Relaxed structures from a DFT study of an adatom of Bi on free-standing monolayer 1T-SnS2

They can include metastable forms and reference structures, such as a clean host or a free molecule. Learned potentials proposed many of the starting structures, and made any amorphous part.

A slab (BiS72Sn36, charge -2, net moment 1 μB), relaxed in r2SCAN+rVV10:
109
Lattice="21.931 0 0 -10.9655 18.9928 0 0 0 19" pbc="T T F"
S 14.638 10.55 7.536
S -3.648 10.56 7.547
S -5.461 13.703 7.543
S 9.157 1.045 7.576
S 5.48 1.053 7.575
S 3.655 4.212 7.599
S 7.308 4.226 7.577
S 10.986 4.212 7.59
S 14.626 4.225 7.646
S -1.816 7.37 7.591
S 1.83 7.375 7.583
S 5.493 7.373 7.581
S 9.134 7.379 7.572
S 12.805 7.367 7.563
S 16.455 7.376 7.581
S 0.018 10.552 7.558
S 3.662 10.562 7.585
S 7.322 10.561 7.596
S 10.96 10.558 7.564
S -1.82 13.712 7.556
S 1.849 13.712 7.602
S 9.155 13.705 7.648
S 12.795 13.716 7.579
S -7.313 16.885 7.583
S -3.636 16.881 7.55
S 0.013 16.887 7.597
S 1.831 1.03 7.654
S 12.805 1.044 7.659
S 16.354 1.1 7.668
S 20.21 1.114 7.678
S -0.016 4.221 7.66
S 18.3 4.208 7.701
S 5.485 13.726 7.666
S 7.306 16.765 7.672
S 3.691 16.89 7.714
S 10.978 16.89 7.697
Sn 7.315 18.987 8.616
Sn 7.315 6.326 9.046
Sn 10.965 6.33 9.048
Sn -5.475 9.504 9.017
Sn -1.819 9.504 9.029
Sn 1.833 9.494 9.043
Sn 12.804 9.494 9.019
Sn -7.291 12.65 9.016
Sn -3.645 12.658 9.013
Sn 0.002 12.654 9.038
Sn -5.464 15.817 9.022
Sn -1.826 15.819 9.032
Sn -3.648 18.985 9.034
Sn 1.848 3.167 9.114
Sn 5.491 3.164 9.057
Sn 9.138 3.167 9.055
Sn 12.779 3.176 9.108
Sn 3.665 6.327 9.062
Sn -3.65 6.366 9.097
Sn 0.02 6.361 9.073
Sn 14.611 6.367 9.058
Sn 5.492 9.486 9.061
Sn 9.144 9.485 9.051
Sn 3.643 12.63 9.081
Sn 7.321 12.636 9.114
Sn 11 12.622 9.058
Sn -9.094 15.8 9.09
Sn 1.809 15.808 9.114
Sn -7.265 18.982 9.064
Sn -0.031 18.986 9.073
Sn -1.794 3.249 9.223
Sn 16.419 3.256 9.207
Sn 9.214 15.744 9.21
Sn 5.435 15.757 9.229
Sn -10.865 18.964 9.218
Sn 3.571 18.976 9.222
S 3.697 2.091 10.549
S 7.309 2.102 10.517
S 10.946 2.103 10.548
S 5.504 5.277 10.523
S 9.129 5.287 10.518
S 12.79 5.305 10.54
S 3.654 8.435 10.523
S 7.326 8.416 10.522
S 10.971 8.437 10.508
S -3.658 8.484 10.524
S 0.019 8.461 10.52
S 14.622 8.464 10.503
S -5.462 11.609 10.486
S -1.836 11.616 10.497
S 1.818 11.581 10.525
S 9.173 11.576 10.543
S 12.82 11.584 10.503
S -7.268 14.739 10.519
S -3.642 14.75 10.493
S -0.039 14.745 10.537
S -5.451 17.931 10.512
S -1.849 17.928 10.517
S 14.589 2.122 10.642
S 1.84 5.305 10.554
S -1.767 5.393 10.6
S 16.392 5.408 10.592
S 5.474 11.584 10.555
S 11.069 14.643 10.591
S 3.603 14.657 10.612
S 7.309 14.736 10.648
S -8.992 17.914 10.593
S 1.702 17.94 10.608
S 0.012 2.11 10.651
S 18.278 2.622 10.907
S 5.067 17.693 10.891
S 9.6 17.668 10.911
Bi 18.333 0.013 11.464
